DFT results

r2SCAN molecular dynamics predicts that the recoil ejection of Cl from the surface of Si0.5Ge0.5(100)(2×1) with one H at each end of every dimer, after taking up 1.6 × 10¹⁴ HCl/cm² (outward normal impulse on an outermost chlorine atom bound to 1 surface silicon atom, 1.22 nm² simulation cell at 0 K) (remark: not checked against measurements) has an outward E_kin of Cl after escape (estimate for 4.934 eV recoil) of 0.15 eV and an outward E_kin of Cl after escape (estimate for 6.085 eV recoil) of 1.50 eV.
r2SCAN on r2SCAN+rVV10 geometries predicts that an O atom (bonded to C; O-C 1.17 Å) of intact adsorbed CoCp(CO)2 on Ir(111), with a quarter layer of O in fcc hollows (2×2) (coverage 0.98 per nm²) (remark: partly dissociated, with a bond stretched by over 18%; at best metastable, as a reacted form is lower; a bond of the surface opens) has a ground-state Bader charge of O of -1.13 e, a final-state Bader charge of O, including the core-hole charge of -0.73 e and a ΔN_Bader of the adsorbate (core-hole state minus ground state, overestimates charge transfer) of 0.86.
PBEsol on HSE06 geometries predicts that a pair made of a substitutional Au atom and a substitutional B atom in Si-I (charge +1, spin 1/2, about C3v symmetry, nucleus: Au with 1 B at 2.23 Å and 3 Si at 2.51 Å, part of the defect, 2.23 Å from the atom with the most spin) (remark: transition-metal guests' couplings missed their lab check; sensitive to the k-mesh) has an isotropic hyperfine parameter a for ¹⁹⁷Au of 73.0 MHz and a ¹⁹⁷Au anisotropic hyperfine coupling b (A∥ = a + 2b) of 12.4 MHz.
r2SCAN on HSE06 geometries predicts that a N interstitial in monoclinic ZrO2 (charge -2, spin 1/2, about C1 symmetry, nucleus: O with 4 Zr at 2.14 to 2.28 Å, 2.89 Å from the atom with the most spin) (remark: this charge is never the stable one; in a test radical the isotropic part was over 25% off the all-electron value) has a ¹⁷O hyperfine coupling (Axx + Ayy + Azz)/3 of -4.65 MHz and an anisotropic part b of the ¹⁷O hyperfine interaction (A∥ = a_iso + 2b) of -1.70 MHz.
DD-r2SCAN gives a pair made of O substituting for C and O substituting for C in 3C-SiC (F-43m, No. 216) (lowest-energy configuration for each charge state) (remark: the pair may not be bound; not checked against measurements) a relaxation volume ΔV_rel of the +4 charge state, Fermi energy at the valence band edge of -0.9 Å³, an Ω_rel for q = +4 with EF at the conduction-band minimum of -2.1 Å³, a minimum dE_f/dε over defect orientations for biaxial tensile strain in the (001) plane, q = +4, EF at the VBM of 1 meV/%, a (dE_f/dε_∥)_max over orientations, (001) biaxial strain, tension positive, q = +4, EF = E_VBM of 27 meV/%, a strain derivative of the defect formation energy for uniaxial stress along [110] (tensile strain positive), charge state +4, EF at the VBM, minimum over defect orientations of -26 meV/% and a maximum strain derivative of the defect formation energy over orientations, uniaxial tension along [110], charge state +4, Fermi level at the VBM of 27 meV/%.
r2SCAN + a Boltzmann size-effect model predicts that A15 Mo3Al (Pm-3n) ((110) top surface, current in that plane and perpendicular to [001], single crystal with fully diffuse surfaces) (remark: not checked against measurements; its bulk resistivity comes from a calculation that missed its lab check) has a 295 K resistivity of a square nanowire, 5 nm × 5 nm cross-section of 47.4 μΩ-cm, a 295 K resistivity of a square nanowire, 10 nm × 10 nm cross-section of 33.9 μΩ-cm and a 295 K resistivity of a square nanowire, 20 nm × 20 nm cross-section of 27.2 μΩ-cm.
DFT-PBEsol predicts that calcium and molybdenum co-doped HfO2, antipolar orthorhombic phase (Pbca), at 6.25% and 6.25% of cation sites, respectively (σ = 0, single SQS configuration, Hf28Ca2Mo2O64) (remark: not checked against measurements) has a minimum pseudocubic lattice parameter of 4.999 Å, an intermediate pseudo-cubic cell parameter of 5.059 Å and a largest of the three pseudocubic cell lengths of 5.216 Å.
DFT-HSE06 gives interstitial O near the interface of amorphous SiO2 on amorphous InGaZnO4 (model 2) (interface 2, 1.1 Å inside the a-InGaZnO4, the +2 charge state binding to 2 In and 1 Zn, the -2 state to 2 In and 1 Zn) (remark: one site in one model) a net spin moment of the cell at charge -1 of 1 μ_B, a nearest-neighbour distance of the O atom (O–Zn), q = -1 of 1.967 Å, an IAO charge of the O atom, charge state -1 of -0.71 e and a largest local magnetic moment by Hirshfeld analysis, on O, charge state -1 of 0.58 μ_B.
DFT-r2SCAN gives an In atom (bonded to 5 O; 3.95 Å from the defect) at an O vacancy holding one H (charge +1; as H on metal; the missing O was bonded to 2 In and 1 Ga; nearest metals In at 2.0 Å, In at 2.2 Å, Ga at 2.9 Å, In at 3.3 Å and In at 3.9 Å) in amorphous In-Ga-Zn oxide (In:Ga:Zn = 4:1:1) (remark: not checked against measurements; a learned potential made the glass; includes a lasting rearrangement of the glass; without the cell's charged background, about 0.2 eV higher per unit of positive charge; with the core hole its sign may differ) an In 1s binding energy shift in the initial-state approximation, relative to the In mean in the pristine film of 0.28 eV and an In 1s binding energy shift without final-state effects, relative to the same atom in the absence of the defect of 0.02 eV.
a mean-field microkinetic model on optB88-vdW//rev-vdW-DF2 (worse than guessing on published processes) predicts that thermal atomic layer deposition of rhodium from [Rh(C2H4)2(acac)] and N2O on the Rh(111) surface (doses: 10 Pa for 2 s then 100 Pa for 10 s, with 5 s purges, acac: acetylacetonate) (remark: this model missed its lab check; the model has no sink for the precursor's carbon, so any that stays limits growth; self-limited growth, with solid C favoured) has a net GPC (Rh, 200 °C) of 2.4 atoms/nm².
DFT-r2SCAN predicts that wurtzite GaN with 33.3% Zn and 16.7% Nb on the cation sublattice (zero pressure, one Ga24Zn16Nb8N48 SQS, single-domain state) (remark: the same calculation in r2SCAN+rVV10 missed its lab check) has a piezoelectric coefficient d33 of 7.4 pm/V, a piezoelectric coefficient d31 of -2.8 pm/V, a piezoelectric coefficient d15 of -2.0 pm/V and an effective piezoelectric coefficient d33,f of a clamped film along c of 5.16 pm/V.
r2SCAN+rVV10 predicts that the reaction Si-CH3 + H2O → Si-OH + CH4 of one molecule with one Si-CH3 bond in a-SiCN:H with 39 at.% H (modeled as Si36N22C28H54) (at one 1.85 Å bond picked for a low product, with the attacked Si bonded to 2 N and 2 C, and the leaving C to 3 H and 1 Si at angles of 108°, 110° and 114° to the bond, before the molecule comes) (remark: the glass is a bond-switching model) has a net Bader charge of the silicon atom under attack of 2.96 e and a q_Bader(leaving C) of -0.75 e.
transition-state theory on r2SCAN+rVV10 gives the reaction [C2H3O2]* + MoO2Cl2 → Cl* + [C2H3O2]MoO2Cl* at a full inhibitor layer of acetic acid (bound by AcOH → C2H3O2* + ½ H2; 5.6 per nm²) on clean TiN(100) surface (in-plane cell area 1.78 nm², pressure of the gas 10 Pa) (remark: not checked against measurements; from a constrained structure, not a true saddle; in the adsorbed product the ligand only bridges to the surface; with estimated vibrations) a log10 kr (reverse reaction, kr in s⁻¹) at 400 °C of 10.5.
r2SCAN-D4/SMD//B3LYP-D4 predicts that Si-H oxidation of SiH3-H by CH3COOOH(aq) (one-step oxidation, [etchant] = 1 M, 3 extra explicit H2O) (remark: this method missed its lab check; the change with temperature is unreliable) has a log10(k_Eyring/s⁻¹) per bond at 80 °C with 1 mol/L etchant of -1.9.
r2SCAN + transition-state theory with a kT/h prefactor gives a near-interface O vacancy in HfO2/SiO2/strained Si0.75Ge0.25(001) (in-plane lattice constant of Si) (2.6 Å into the amorphous SiO2 from interface 1, the upper (001) face of Si0.75Ge0.25 against SiO2, total charge 0, reaction: among the atoms of Si-Si + H2, a step that breaks H-H and forms Hf-O, Si-H and Si-H) (remark: one path at one site in one model; a more direct path may be much lower; the reactants have a lower arrangement; not checked against measurements) a log10 of the zero-point-energy-corrected forward reaction frequency in Hz (s⁻¹) at 125 °C of -5.9 and a log10 of the zero-point-energy-corrected forward reaction frequency in Hz (s⁻¹) at 400 °C of 2.0.
DFT-r2SCAN gives an O atom (bonded to 1 In and 2 Ga; 2.93 Å from the defect) at an O vacancy holding two H (charge +2; as one H on metal and a hydroxyl; the missing O was bonded to 3 In; nearest metals In at 2.0 Å, In at 2.1 Å, In at 2.3 Å, Zn at 3.1 Å and In at 3.2 Å) in amorphous InGaZnO4 (remark: such values missed their lab check; a learned potential made the glass) a ¹⁷O quadrupole coupling constant (C_Q) of 5.76 MHz and an electric-field-gradient (EFG) asymmetry η of 0.07.
DFT (LDA) predicts that the RP-type layered perovskite Sr4Ti3O10 ((001) film at -1% biaxial strain, space group Cmce, the ideal Ruddlesden-Popper cell's axes a ≤ b) (remark: not checked against measurements) has a unit-cell dimension a of 3.811 Å, a b of 3.811 Å, a c-axis length of 27.979 Å, a cell volume divided by the number of formula units of 203.13 Å³ and a ⟨B–X–B⟩ angle (B = octahedral cation, X = bridging anion) of 173.7 °.
DFT (LDA) predicts that wurtzite GaN with 8.33% Ca and 8.33% Si on the cation sublattice ((0001) layer biaxially strained by +2%, one quasi-random Ga40Ca4Si4N48 structure, one polar domain) (remark: not checked against measurements) has a piezoelectric modulus e33 of 1.17 C m⁻², a piezoelectric modulus e31 of -0.26 C m⁻², a piezoelectric modulus e15 of -0.23 C m⁻² and an effective thin-film piezoelectric coefficient e31,f of -0.64 C m⁻².
r2SCAN+rVV10 with PBEsol's Born charges and ε∞ gives perovskite-phase LaAlO3 ((001)-oriented film under 0% biaxial strain, space group C2/c, pseudocubic axes with a ≤ b, single domain, 0 K, constant strain) (remark: not checked against measurements; its symmetry isn't settled) a smallest eigenvalue of the static dielectric tensor of 25.4, a principal static dielectric constant ε2 (ε1 ≤ ε2 ≤ ε3) of 25.5 and a largest principal zero-frequency dielectric constant of 28.1.
scalar-relativistic Hartree-Fock gives a single gas-phase pair of neutral Ru and Pb atoms (spin treatment: unrestricted, state: lowest found) (remark: unlike r2SCAN's) a net unpaired electron count at an internuclear distance of 0.4 Å of 2, a net unpaired electron count at an internuclear distance of 0.5 Å of 2, a net unpaired electron count at an internuclear distance of 1.3 Å of 2, a net unpaired electron count at an internuclear distance of 1.4 Å of 2, a net unpaired electron count at an internuclear distance of 1.5 Å of 2 and a net unpaired electron count at an internuclear distance of 1.6 Å of 4.
DFT-r2SCAN predicts that an In atom (with a share of the trapped electrons; neighbours O at 2.04, 2.18 and 2.31 Å; nearest metal In at 2.71 Å; 3.06 Å from the defect) at interstitial H (charge -1; as a hydroxyl; nearest metals Zn at 2.2 Å, In at 2.6 Å, Zn at 2.9 Å, In at 3.1 Å and In at 3.1 Å) in amorphous In-Zn-O with In:Zn = 2:1 (remark: not checked against measurements; a learned potential made the glass; the structure isn't a minimum in HSE06; it may ionize in a larger cell; metals trap two of the electrons, and in HSE06 such forms are almost never as stable as charge +1; includes a lasting rearrangement of the glass; without the cell's charged background, about 0.2 eV higher per unit of positive charge; with the core hole its sign may differ) has an In 1s binding energy shift in the initial-state approximation, relative to the In mean in the pristine film of 0.47 eV and an In 1s binding energy shift without final-state effects, relative to the same atom in the absence of the defect of 0.50 eV.
DFT-r2SCAN gives vacancy-assisted Pt migration in HfN (Fm-3m, No. 225) (substitutional on the N site, paired with V_N) a q_Bader(Pt) at the transition state of -1.71 e, a m_Pt at the TS of 0.0 μ_B, a relaxation volume at the saddle point of 20.8 Å³, a nearest platinum-hafnium distance at the transition state of 2.28 Å and a nearest platinum-nitrogen distance at the transition state of 2.59 Å.
harmonic transition-state theory on RPBE//rev-vdW-DF2 predicts that CF3C(O)CC(CF)O* → CF2C(O)CC(CF)O* + F* on Cu(111) has a base-10 logarithm of the forward reaction rate constant in s⁻¹ at 200 °C of 3.4, a base-10 logarithm of the forward reaction rate constant in s⁻¹ at 300 °C of 5.1, a base-10 logarithm of the forward reaction rate constant in s⁻¹ at 400 °C of 6.3 and a log10 of the site-normalized backward rate constant in s⁻¹ at unit coverages, 300 °C of 10.1.
r2SCAN+rVV10 predicts that Mg-doped wurtzite ZnO with Mg on 50% of cation sites ((0001) epitaxial film, biaxial strain of -2%, alloy modelled by one Zn24Mg24O48 SQS, spatially uniform P reversal passing through hexagonal BN-like layers) (remark: this method missed its lab check; real films switch at far lower fields) has an intrinsic coercive field for forward switching, from the steepest slope of the energy path of 32.8 MV/cm and a backward-switching intrinsic Ec, from the steepest gradient of the energy–polarization path of 32.8 MV/cm.